Calculated properties

- one Ca atom on free-standing monolayer 1H-MoSe2 with one Mo vacancy, where it lands: r2SCAN+rVV10 Bader charge of Ca 1.46 e, Hirshfeld moment of Ca 0.01 μB, net spin moment 2 μB, shortest Ca-Se distance 2.67 Å
- cubic RuSi (Pm-3m), vacancy-assisted Ca migration, substitutional on the Ru site, paired with V_Ru: r2SCAN Bader charge of Ca (in the lowest state) 1.11 e, magnetic moment of Ca (in the lowest state) 0 μB, relaxation volume (in the lowest state) 7.0 Å³, shortest Ca-Si distance (in the lowest state) 2.67 Å, shortest Ca-Ru distance (in the lowest state) 2.90 Å
- hexagonal NbB2 (P6/mmm), Ca atom occupying a Nb lattice site (Ca_Nb): r2SCAN Bader charge of Ca 1.15 e, magnetic moment of Ca 0 μB, relaxation volume 4.3 Å³, shortest Ca-B distance 2.47 Å, shortest Ca-Nb distance 3.12 Å
- cubic Nb (Im-3m), substitutional Ca atom (Ca_Nb): r2SCAN Bader charge of Ca 1.10 e, magnetic moment of Ca 0 μB, relaxation volume 10.0 Å³, shortest Ca-Nb distance 3.02 Å